DFT results

the gas-phase reaction Mg(OEt)2 + H2O → Mg(OH)(OEt) + EtOH; r2SCAN-D4//PBE0-D3(BJ) (remark: not checked against measurements; the saddle lies below the separated products; the reactants first form a complex; the barrier from the reactants' complex may be much higher); apparent enthalpy barrier of the single step at 298 K, relative to infinitely separated reactants: -92.7 kJ mol⁻¹
gas-phase reaction HN(CH3)2 → CH3NCH2 + H2; ωB97M(2)//PBE0-D3(BJ) (remark: the same calculation in ωB97M-V missed its lab check on main-group barriers); enthalpy of activation at 298 K for a single step: 430.8 kJ mol⁻¹
reaction SiH₃N(CH₃)₂(g) + SiH₂Cl₂(g) → CH₃N(CH₃)SiH₂SiHCl₂(g) + H₂(g); PBE0-D3(BJ)//ωB97X-D3(BJ) (remark: not checked against measurements); Δ‡H at 298 K (singlet PES, referenced to separated reactants): 189.9 kJ mol⁻¹
gas-phase reaction Al(CH3CH(CH3)O)(CH3)2 + Si(OH)(NH2)3 → Al(CH3CH(CH3)O)(OSi(NH2)3)(CH3) + CH4, second reactant: a molecular model of a silanol on nitride; surface modeled: silicon nitride; ωB97M-V//ωB97X-D3(BJ) (remark: not checked against measurements); Δ‡H at 298 K (singlet PES, referenced to separated reactants): -31.1 kJ mol⁻¹
the gas-phase reaction MoCpEt(CO)3 + NH3 → MoEt(NH2)(CO)3 + CpH; CCSD(T)//PBE0-D3(BJ) (remark: not checked against measurements; the saddle lies below the separated products; the barrier from the reactants' complex may be much higher); apparent enthalpy barrier of the single step at 298 K, relative to infinitely separated reactants: 195.1 kJ mol⁻¹
gas-phase reaction InH2I → InH + HI; PBE0-D3(BJ) (remark: not checked against measurements); ΔH‡ (298 K), one step: 156.0 kJ mol⁻¹; one-step activation entropy at 298 K and 1 bar: 8 J/(mol K)
gas-phase reaction TiCl3(OiPr) → TiCl3(OH) + propene; r2SCAN-D4//PBE0-D3(BJ) (remark: not checked against measurements); ΔH‡ (298 K), one step: 188.3 kJ mol⁻¹
MoOCl₄ + CO → MoCl₄ + CO₂ (O transfer, gas phase); PBE0-D3(BJ)//ωB97X-D3(BJ) (remark: the same calculation in ωB97M-V missed its lab check on activation energies; a far lower saddle may exist); TS enthalpy relative to isolated reactants (triplet surface, T = 298 K): 204.9 kJ mol⁻¹
gas-phase reaction W(NEt2)6 → WH(NEt2)5 + EtN=CHMe; r2SCAN-D4//PBE0-D3(BJ) (remark: not checked against measurements); ΔH‡ (298 K), one step: 208.5 kJ mol⁻¹
TaI₅ + Al(C₂H₅)₃ → Ta(C₂H₅)I₄ + Al(C₂H₅)₂I (gas-phase ligand exchange); PBE0-D3(BJ)//ωB97X-D3(BJ) (remark: not checked against measurements); Δ‡H at 298 K (singlet PES, referenced to separated reactants): -43.9 kJ mol⁻¹
the gas-phase reaction Zr(MeCp)(NMe2)3 → Zr(MeCp)H(NMe2)2 + MeN=CH2; r2SCAN-D4//PBE0-D3(BJ) (remark: not checked against measurements; the saddle lies below the separated products); ΔH‡ (298 K), one step: 181.3 kJ mol⁻¹
SiCl₄ + SiH₄ → SiHCl₃ + SiH₃Cl (gas-phase ligand exchange); PBE0-D3(BJ)//ωB97X-D3(BJ) (remark: not checked against measurements); Δ‡H at 298 K (singlet PES, referenced to separated reactants): 171.1 kJ mol⁻¹
the gas-phase reaction Zn(NMe2)2 + NH3 → Zn(NH2)(NMe2) + HNMe2; ωB97M-V//PBE0-D3(BJ) (remark: not checked against measurements; the barrier from the reactants' complex may be much higher); apparent enthalpy barrier of the single step at 298 K, relative to infinitely separated reactants: 3.8 kJ mol⁻¹; one-step Gibbs free energy barrier at 298 K and 1 bar relative to the separated reactants: 48 kJ mol⁻¹; one-step Gibbs free energy barrier at 500 K and 1 bar relative to the separated reactants: 78 kJ mol⁻¹; one-step Gibbs free energy barrier at 700 K and 1 bar relative to the separated reactants: 107 kJ mol⁻¹
gas-phase reaction ZrCl₄ + CH₃OH → Zr(CH₃O)Cl₃ + HCl; PW6B95-D3(BJ)//ωB97X-D3(BJ) (remark: the same calculation in ωB97M-V missed its lab check on activation energies); Δ‡H at 298 K (singlet PES, referenced to separated reactants): 3.2 kJ mol⁻¹
gas-phase reaction Al(C2H5)2I → AlH(C2H5)I + C2H4; r2SCAN-D4//PBE0-D3(BJ) (remark: the same calculation in ωB97M-V missed its lab check on main-group barriers; the saddle lies below the separated products); enthalpy of activation at 298 K for a single step: 120.0 kJ mol⁻¹
the gas-phase reaction VF4 + H2O → VF3(OH) + HF; ωB97M(2)//PBE0-D3(BJ) (remark: not checked against measurements; the barrier from the reactants' complex may be much higher); apparent enthalpy barrier of the single step at 298 K, relative to infinitely separated reactants: 22.4 kJ mol⁻¹
the gas-phase reaction SnI4 + NH3 → SnI3(NH2) + HI; ωB97M(2)//ωB97M-V (remark: not checked against measurements; the saddle lies below the separated products; the barrier from the reactants' complex may be much higher); apparent enthalpy barrier of the single step at 298 K, relative to infinitely separated reactants: 85.8 kJ mol⁻¹
the gas-phase abstraction Ni(tmeda)Cl2 + H → Ni(CH3N(CH2)CH2CH2N(CH3)CH3)Cl2 + H2, tmeda: tetramethylethylenediamine; r2SCAN-D4//ωB97X-D3(BJ) (remark: the same calculation in ωB97M-V missed its lab check on activation energies; spin-contaminated); activation enthalpy at 298 K relative to the separated reactants on the doublet surface: -13.7 kJ mol⁻¹
gas-phase reaction MoOF4 + HOSiH2OSiH2OH → Mo(OSiH2OSiH2OH)(OH)F4, second reactant: a molecular model of a pair of neighbouring silanols; surface modeled: silica; ωB97M-V//ωB97X-D3(BJ) (ωB97X-V for some structures) (remark: not checked against measurements; a proton relay through the neighboring OH wasn't searched, and can be far lower); Δ‡H at 298 K (singlet PES, referenced to separated reactants): 83.5 kJ mol⁻¹
the gas-phase reaction Hf(NMe2)3(NEt2) → Hf(NHEt)(NMe2)3 + C2H4; r2SCAN-D4//PBE0-D3(BJ) (remark: not checked against measurements); ΔH‡ (298 K), one step: 264.0 kJ mol⁻¹
B(CH₃)₃ + SiH₂Cl₂ → BCl(CH₃)₂ + SiH₂ClCH₃ (gas-phase ligand exchange); PW6B95-D3(BJ)//ωB97X-D3(BJ) (remark: not checked against measurements); Δ‡H at 298 K (singlet PES, referenced to separated reactants): 152.0 kJ mol⁻¹
gas-phase reaction TiMe4 + H2S → TiMe3(SH) + CH4; PBE0-D3(BJ) (remark: not checked against measurements; the barrier from the reactants' complex may be much higher); apparent enthalpy barrier of the single step at 298 K, relative to infinitely separated reactants: 25.8 kJ mol⁻¹; S(TS) − ΣS(separated reactants) at 298 K and 1 bar, one step: -146 J/(mol K)
the gas-phase reaction SiMe2Cl2 + NH3 → SiMe2Cl(NH2) + HCl; r2SCAN-D4//PBE0-D3(BJ) (remark: not checked against measurements; the saddle lies below the separated products; the barrier from the reactants' complex may be much higher); apparent enthalpy barrier of the single step at 298 K, relative to infinitely separated reactants: 37.6 kJ mol⁻¹
the gas-phase reaction SiH3(NsBu2) → SiH2 + HNsBu2; PBE0-D3(BJ) (remark: not checked against measurements; the saddle lies below the separated products); ΔH‡ (298 K), one step: 258.5 kJ mol⁻¹; one-step activation entropy at 298 K and 1 bar: -6 J/(mol K)
the gas-phase oxygen transfer Ir(acac) + N2O → IrO(acac) + N2, acac: acetylacetonate; PBE0-D3(BJ)//ωB97X-D3(BJ) (remark: the same calculation in ωB97M-V missed its lab check on activation energies; strong spin-orbit coupling is left out); TS enthalpy relative to isolated reactants (triplet surface, T = 298 K): -11.1 kJ mol⁻¹
the gas-phase ligand exchange AlF3 + SiH2Cl2 → AlClF2 + SiH2ClF; r2SCAN-D4//ωB97X-D3(BJ) (remark: not checked against measurements; the saddle lies below the separated products); Δ‡H at 298 K (singlet PES, referenced to separated reactants): -23.6 kJ mol⁻¹
vapor-phase conversion of Ru(C₆H₆) into RuH(C₆H₆)Cl via HCl oxidative addition; PW6B95-D3(BJ)//ωB97X-D3(BJ) (ωB97X-V for some structures) (remark: the same calculation in ωB97M-V missed its lab check on activation energies; spin-contaminated); Δ‡H at 298 K (singlet PES, referenced to separated reactants): -8.9 kJ mol⁻¹
the gas-phase oxidative addition Rh(acac) + NH3 → RhH(acac)(NH2), acac: acetylacetonate; PBE0-D3(BJ)//ωB97X-D3(BJ) (remark: the same calculation in ωB97M-V missed its lab check on activation energies; a ground state's spin is unsure); TS enthalpy relative to isolated reactants (triplet surface, T = 298 K): 4.8 kJ mol⁻¹
the gas-phase reaction Ti(OtBu)4 + H2 → TiH(OtBu)3 + tBuOH; r2SCAN-D4//PBE0-D3(BJ) (remark: not checked against measurements; the saddle lies below the separated products); apparent enthalpy barrier of the single step at 298 K, relative to infinitely separated reactants: 141.6 kJ mol⁻¹
the gas-phase reaction SiH2(NMe2)2 → SiH3(NMe2) + MeN=CH2; ωB97M-V//PBE0-D3(BJ) (remark: not checked against measurements); ΔH‡ (298 K), one step: 294.7 kJ mol⁻¹; activation Gibbs energy ΔG‡ at 298 K and 1 bar for a single step: 298 kJ mol⁻¹; activation Gibbs energy ΔG‡ at 500 K and 1 bar for a single step: 299 kJ mol⁻¹; activation Gibbs energy ΔG‡ at 700 K and 1 bar for a single step: 301 kJ mol⁻¹
MoCl₅ + CH₃ → MoCl₄ + CH₃Cl (abstraction, gas phase); PW6B95-D3(BJ)//ωB97X-D3(BJ) (remark: the same calculation in ωB97M-V missed its lab check on activation energies); TS enthalpy relative to isolated reactants (triplet surface, T = 298 K): -10.5 kJ mol⁻¹
gas-phase reaction Ti(C5Me5)(OiPr)3 → Ti(C5Me5)(OH)(OiPr)2 + propene; ωB97M-V//PBE0-D3(BJ) (remark: not checked against measurements); ΔH‡ (298 K), one step: 250.6 kJ mol⁻¹; activation Gibbs energy ΔG‡ at 298 K and 1 bar for a single step: 252 kJ mol⁻¹; activation Gibbs energy ΔG‡ at 500 K and 1 bar for a single step: 252 kJ mol⁻¹; activation Gibbs energy ΔG‡ at 700 K and 1 bar for a single step: 252 kJ mol⁻¹